Simulation summary

Hartree-Fock gives Sr2SeS5 (space group P1, #1) (remark: doubtful: it includes the strain energy of another functional's geometry) an energy of mixing from SrSe3 and SrS3 in the Pc structure of 7.087 meV/atom.